Computed values

| Compound | Symmetry | Method | Mean atomic volume [A^3/atom] |
|---|---|---|---|
| ordered Cs1.5K0.5LiP | Pm, monoclinic | HSE06 hybrid DFT | 33.8 |
| Ru-Cu compound RuCu3 | P-6m2, hexagonal | r2SCAN meta-GGA | 12.2 |